DFT results

r2SCAN+rVV10 predicts that initially bare RuAl(110), after adsorbing 12.0 Cl per nm² (1.00 nm² cell) (remark: a rebuilt layer, which a real surface needn't reach; from a provisional projection; r2SCAN+rVV10's magnetism here may be an artefact) has a mean ICOHP of the intact back bonds to Al before the modification (surface Ru bonded to 1 Cl of the added atoms) of -1.92 eV and a mean ICOHP of the intact back bonds to Al after the modification (surface Ru bonded to 1 Cl of the added atoms) of -1.78 eV.